{"formula": "C4H8N6O2", "sg": "P21/c, no. 14", "xc": "r²SCAN+rVV10", "formation energy per atom [eV atom⁻¹]": -0.42}
{"formula": "CaLaRh2", "sg": "P4/mmm", "xc": "r2SCAN meta-GGA", "formation energy per atom [eV atom⁻¹]": -0.53}